| Compound | Case | Theory | Remark | Minimum nonbonded Cl(ads)···Cu(surf) distance [Å] | Largest change in Si–Si bond distance upon adsorption [Å] | Maximum change in Si–Cl bond length upon adsorption [Å] |
|---|---|---|---|---|---|---|
| Si2Cl6 adsorbed on the clean Cu(111) surface | coverage 1.14 × 10¹⁴ cm⁻², molecular state | r²SCAN+rVV10 | at best metastable, as a reacted form is lower in r2SCAN+rVV10 | 3.11 | 0.035 | 0.008 |